Computed values

r2SCAN+SOC gives MnAl in Pm-3m a mean density of states in a window of roughly ±0.4 eV centred on E_F of 0.514 states/eV per atom, a largest local spin magnetic moment μ_spin of 3.285 μ_B and a largest single-atom μ_orb (magnitude) of 0.012 μ_B. In the lab, MnAl (τ, P4/mmm) shows an ordered moment of 1.94 μB (for Mn).
r2SCAN predicts that a (001) film of MnAl2Ge (thickness t ≈ 8 Å (ordered-cell indices)) has a mean density of states in a window of roughly ±0.2 eV centred on E_F of 0.263 states/eV per atom and a largest local spin magnetic moment μ_spin of 1.169 μ_B.
r2SCAN predicts that CaNi2Ga2 in P4/nmm has an E_form of -0.45 eV atom⁻¹.
r2SCAN predicts that Cl substituting for Br in hexagonal LaBr3 in P63/m (1-in-18 replacement) has a substitution energy of -0.43 eV.